Calculated properties

| Crystal | System | Theory | Remark | Mean optical dielectric constant |
|---|---|---|---|---|
| Mn-doped monoclinic ZrO2 (P21/c) with Mn on 6.25% of cation sites and charge-compensating vacancies on 3.12% of O sites | 0 GPa, Zr30Mn2O62 quasirandom supercell, single configuration | LDA | not checked against measurements | 5.34 |
| ZrO2:Sn (Pca2₁, Sn on 6.25% of cation sites) | 0 GPa, Zr30Sn2O64 quasirandom supercell, single configuration | r2SCAN+rVV10 | not checked against measurements | 5.03 |